Task: estimate the r²SCAN result for W7Mo in R-3m, No. 166.
Answer: heat of formation 0.00 eV atom⁻¹

Q: What does r2SCAN+rVV10 give for Cs4SnTe4 in P-43m, No. 215?
A: The heat of formation is -1.01 eV atom⁻¹.

Task: estimate the r²SCAN result for FeRuGe in Pnma, No. 62.
Answer: heat of formation -0.10 eV atom⁻¹

Q: What does r2SCAN+U give for Y2Mg2O5 in P2_1/m, No. 11 (spin polarisation off)?
A: The heat of formation is -3.48 eV atom⁻¹.

Q: What does r2SCAN+rVV10 give for Cu2Pd3Te4 in P-3m1, No. 164?
A: The heat of formation is -0.26 eV atom⁻¹.

Task: estimate the r2SCAN+U+rVV10 result for Ni2SnO5 in C2/c, No. 15.
Answer: heat of formation -1.31 eV atom⁻¹

Experimentally, Lu2O3 (body-centred cubic, Ia-3) has a formation enthalpy of -448.9 kcal/mol (298.15 K).
Task: estimate the r2SCAN+U result for Lu2O3 in R-3c, No. 167 (spin polarisation off).
Answer: heat of formation -3.90 eV atom⁻¹

Task: estimate the r²SCAN result for Zr2CrAg in P4/nmm, No. 129.
Answer: heat of formation -0.03 eV atom⁻¹

Q: What does r2SCAN+rVV10 give for GeTeS in Cc, No. 9?
A: The heat of formation is -0.20 eV atom⁻¹.

Q: What does r²SCAN give for BaSrHf2N4 in R-3m, No. 166?
A: The heat of formation is -1.49 eV atom⁻¹.

Experiment gives Al2O3 (phase not stated) a formation enthalpy of -1676 kJ/mol (298.15 K).
Task: estimate the r²SCAN result for Al2O3 in P6_1, No. 169.
Answer: heat of formation -3.19 eV atom⁻¹

Q: What does r²SCAN give for ZrFe5Ge in P4/nmm, No. 129?
A: The heat of formation is -0.21 eV atom⁻¹.